First-principles data

| Formula | Symmetry | System | expt. | Method | Remark | Result |
|---|---|---|---|---|---|---|
| Nb2W2C3 | I4/mmm | - | - | PBEsol | - | elastic modulus C33 591.9 GPa; elastic modulus C44 135.9 GPa; νH 0.260; isotropic aggregate VP 6.734 km s⁻¹; polycrystalline transverse sound velocity 3.834 km s⁻¹; ΘD (elastic) 557.7 K |
| Cs4Cl3F | Pm-3m, cubic | - | - | PET-OMAD-S (machine-learned potential) | doubtful: the cell and its end members may not have kept one structure | energy of mixing ΔE_mix (reference states: CsF and CsCl, both in space group Fm-3m) 55.99 meV atom⁻¹ |
| T2-MgAl2C2 | - | - | - | PBEsol | - | average electron effective mass 0.36 m_e |
| bcc Li | - | -0.75% (111) biaxial strain | unstrained Li (bcc, Im-3m): band gap 0 eV (a metal, no gap) | PBE | - | calculated electronic band gap 0.00 eV |
| RuTi | Pm-3m | on the lattice of RuAl | - | r2SCAN | - | elastic modulus C44 119.7 GPa; ħω_p (directional average) 5.444 eV; product of resistivity and electron mean free path, averaged over directions 13.47 10⁻¹⁶ Ω m²; νH 0.301; isotropic aggregate VP 7.453 km s⁻¹; polycrystalline transverse sound velocity 3.975 km s⁻¹ |
| TaTiC2 | P4/mmm | - | - | PBEsol | - | atomic volume 10.5 Å^3/atom |
| MgZn2S2Te | P3m1, trigonal | in the CdZn2S2Te lattice | - | r2SCAN | - | average electron effective mass 0.19 m_e |
| antifluorite Sr2Si | - | - | - | PBE | - | calculated smallest direct gap 0.356 eV |